First-principles data

crystal, symmetry, theory, ρ_calc [g/cc], E_hull (compound itself excluded from the hull) [meV atom⁻¹], E_coh per atom [eV per atom]
HgMg30Se31Zn, P4mm, r2SCAN+rVV10, 4.43, 33, 3.62